Simulation summary

MgVO3 (Cmcm), substitutional Sb on the Mg site, 1 in every 6 substituted by r2SCAN+rVV10 → substitution energy 5.79 eV
NbV4Fe5 (P4/mmm), substitutional Co on the Fe site (14-fold site), 1 in every 20 substituted by r²SCAN (remark: doubtful) → a-axis length 2.938 Å, cell parameter along the c axis 15.05 Å, average distance from the dopant site to its 14 nearest neighbors 2.708 Å, atomic volume change ΔΩ/Ω0 -0.590 %
Hf6CuGa2 (P-62m), neutral vacant Ga site, vs. pure elements, 27 atoms/cell by r2SCAN-L (remark: doubtful: it includes the strain energy of another functional's geometry) → defect formation enthalpy ΔHf 3.21 eV
Sc4As3Se (Pm-3m), substitutional P on the Se site, 1 in every 4 substituted by SG4 → substitution energy 0.36 eV
Ba2Hg (I4/mmm), Au substituting for Hg, 1 in 9 by rev-vdW-DF2 → substitution energy -0.19 eV
NbPd2, (010) film, about 10 Å thick, with Pt for the outermost Pd by HSE12 → work function 4.56 eV
Sc2Zn3Al (P63/mmc), (10-10) facet, 9.1 Å thick film by HSE → density of states within about 0.2 eV of the Fermi energy 0.656 states/eV per atom
ScCo4Au (F-43m) by SevenNet-0 (machine-learned potential) → cell volume per atom 13.5 Å3/atom
BaCaMg (I4mm), substitutional Zn on the Mg site, 1 in every 9 substituted by r²SCAN → a-axis length 4.145 Å, cell parameter along the c axis 14.50 Å, average distance from the dopant site to its 12 nearest neighbors 3.718 Å, atomic volume change ΔΩ/Ω0 -1.636 %
OsAl (Pm-3m), (110) surface, 6.4 Å film by HSEsol (remark: doubtful: it includes the strain energy of another functional's geometry) → surface energy σ 2.88 J/m²
Hf3MnRu2 (P4/mmm) by r²SCAN → net magnetization 0.04 μB per atom
Ta3Nb5 (P4/mmm), (110) surface, 9.3 Å film by r2SCAN+D3(BJ)-ATM → theoretical band gap 0.00 eV
tavorite LiFeSO4F (P-1), neutral vacant Fe site (site 1 of 2), calculated in a cell of 32 atoms by HSE → theoretical max. energy gap near EF 1.804 eV, theoretical E_gap (HOMO-LUMO) 0.572 eV, net magnetic moment of the simulation cell (spin only) 6 μ_B, largest atomic spin magnetic moment 4.143 μ_B
Ca2Pd3AuSi4 (P-4m2) by GGA-PBEsol → density of states within about 0.4 eV of the Fermi energy 0.469 states/eV per atom
Cd2Hg2ZnS5 (I-4m2) by r²SCAN → conduction-band effective mass 0.11 mₑ
Sn3Ge5Se2Te6 (Cm), neutral Sn vacancy (site 3 of 3), 48-atom cell by r²SCAN → average nearest-neighbor outward relaxation at the defect site 0.086 Å, maximum host-atom displacement 0.393 Å
BaPbZr2O6 (Fm-3m) by MS1 → conduction-band effective mass 0.37 mₑ
BiAlO3 (Pnma), (100) facet, 5.4 Å thick film by HSE → CBM depth below vacuum 1.73 eV
In4GaP2As3 (C2), (100) surface, 18.7 Å film by r²SCAN → mean nearest-neighbour distance 2.517 Å, height difference between the highest and lowest nuclei in the film 17.94 Å, minimum atomic pair distance r_min 2.373 Å
Hf3ZrN (Pm-3m) by HISS → theoretical band gap 0.00 eV
BaPd4B (Pnma), (001) facet, 17.9 Å thick film by HSE → density of states within about 0.2 eV of the Fermi energy 0.211 states/eV per atom
PtCu2Al2 (P3m1), neutral antisite Cu on the Al sublattice (9-fold site), vs. pure elements, 30 atoms/cell by DFT-LDA (remark: doubtful: it includes the strain energy of another functional's geometry) → defect formation enthalpy ΔHf 1.46 eV
ordered Sr0.5Ca1.5Zn (P4mm), (110) facet, 7.9 Å thick film by GGA-PBEsol (remark: doubtful) → density of states within about 0.2 eV of the Fermi energy 0.916 states/eV per atom
Cd2ZnSe3 (P3m1), (11-20) facet, 10.5 Å thick film by PBEsol+D3 → CBM depth below vacuum 4.38 eV